First-principles data

Compound, Case, Functional, Remark, C_Q (e²qQ/h) of ¹⁷O [MHz], Quadrupolar asymmetry parameter η_Q
a-InGaZnO4 model prepared by cooling at 3 K/ps, "O atom (of a hydroxyl; neighbours Ga at 1.90 Å (which has 4 O), Ga at 2.03 Å (5 O); H at 0.978 Å; 0.98 Å from the defect) at interstitial H (charge +1; as a hydroxyl; nearest metals Ga at 2.3 Å, Ga at 2.4 Å, In at 2.6 Å, Ga at 3.0 Å and Ga at 3.0 Å)", HSE06 on r2SCAN geometries, such values missed their lab check; a learned potential made the glass, 5.59, 0.68